We ran r²SCAN+rVV10 on antifluorite PtK$_2$Br$_6$ and found that its band-gap shift per unit pressure is -116 meV/GPa, its calculated V(dE_g/dV) is 2.32 eV, its calculated volume deformation potential of the minimum direct band gap is 2.24 eV and its modulus of hydrostatic compression is 19.9 GPa. Experiment gives PtK2Br6 (Fm-3m) a bulk modulus of 15.2 GPa.
When MoNaRb$_2$F$_6$ in No. 225 is calculated with r²SCAN+U, the band-gap shift per unit pressure is 77.9 meV/GPa, the calculated V(dE_g/dV) is -3.58 eV, the calculated volume deformation potential of the minimum direct band gap is -4.12 eV, the volume scaling exponent of the magnetic moment is 0.01 and the modulus of hydrostatic compression is 46.0 GPa.
We ran r²SCAN+rVV10 on Zn(H2PO4)2·2H2O in P21/c and found that its band-gap shift per unit pressure is 81.9 meV/GPa, its calculated V(dE_g/dV) is -3.97 eV, its calculated volume deformation potential of the minimum direct band gap is -4.41 eV and its modulus of hydrostatic compression is 48.5 GPa.
We ran r²SCAN on ZrNa$_2$Ge$_2$O$_7$ in No. 2 and found that its band-gap shift per unit pressure is 40.2 meV/GPa, its calculated V(dE_g/dV) is -3.17 eV, its calculated volume deformation potential of the minimum direct band gap is -3.17 eV and its modulus of hydrostatic compression is 78.9 GPa.